Simulation summary

We ran DD-PBE0 on HSE06 geometries on the (Ta_Hf–Sc_Hf) defect complex in m-hafnium(IV) oxide (charge -1, spin 1/2, about C1 symmetry, nucleus: O with 1 Ta at 2.02 Å and 2 Hf at 2.07 to 2.12 Å, 2.02 Å from the atom with the most spin) and found that its isotropic ¹⁷O hyperfine coupling a is 3.78 MHz, its axial ¹⁷O hyperfine coupling b (A∥ = a + 2b) is -3.29 MHz and its net spin on the atom (in its Voronoi cell) is 0.036 electrons.

When Re on Al's site in alpha-Al2O3 (R-3c) (charge +2, spin 1, about C1 symmetry, nucleus: O with 3 Al at 1.88 to 2.05 Å and 1 Re at 1.95 Å, 1.95 Å from the atom with the most spin) is calculated with PBEsol on HSE06 geometries, the isotropic ¹⁷O hyperfine coupling a is -0.68 MHz, the axial ¹⁷O hyperfine coupling b (A∥ = a + 2b) is 5.07 MHz, the quadrupole coupling eQVzz/h of ¹⁷O is -2.62 MHz and the net spin on the atom (in its Voronoi cell) is 0.140 electrons.

When the (Ti_Zr–Hf_Zr) defect complex in m-zirconium(IV) oxide (charge -1, spin 1/2, about C1 symmetry, nucleus: O with 1 Hf at 2.12 Å, 1 Ti at 2.18 Å and 2 Zr at 2.23 Å, 2.18 Å from the atom with the most spin) is calculated with PBEsol on HSE06 geometries, the isotropic ¹⁷O hyperfine coupling a is 2.04 MHz, the axial ¹⁷O hyperfine coupling b (A∥ = a + 2b) is -2.42 MHz, the quadrupole coupling eQVzz/h of ¹⁷O is 0.72 MHz and the net spin on the atom (in its Voronoi cell) is 0.018 electrons.